First-principles data

an optimally tuned hybrid (PBE-based) run on CsF₅Tl₄ (I4̄) finished: tuned short-range exact-exchange admixture = 35.5 %, quadratic spread of the Wannier function used to tune the functional = 2.72 Å²
an optimally tuned hybrid (PBE-based) run on Rb2Be2Si2O7 (Pnn2) finished: tuned short-range exact-exchange admixture = 37.0 %, quadratic spread of the Wannier function used to tune the functional = 1.62 Å²
an optimally tuned hybrid (PBE-based) run on elpasolite Cs2NaScF6 (Fm-3m) finished: tuned short-range exact-exchange admixture = 42.6 %, quadratic spread of the Wannier function used to tune the functional = 1.15 Å²
an optimally tuned hybrid (PBE-based) run on LiThON (R-3m) finished: tuned short-range exact-exchange admixture = 17.8 %, quadratic spread of the Wannier function used to tune the functional = 2.11 Å²